* In₁₂C₂P₃N (No. 1): v2-sregTM density of states within about 0.4 eV of the Fermi level 0.263 states/eV per atom
* zirconium pentatelluride (No. 63), +1.5% shear, axes [001] and [010]: r2SCAN+D3(BJ) mean distance to the nearest neighbour 2.885 Å, shortest distance from Zr to its first shell of neighbours 2.962 Å, longest distance from Zr to its first shell of neighbours 2.998 Å
* Hf₃MoN₃ (No. 160): r2SCAN volume 12.7 Å³ per atom
* H5PCl2 (Imm2): rev-vdW-DF2 volume 18.3 Å³ per atom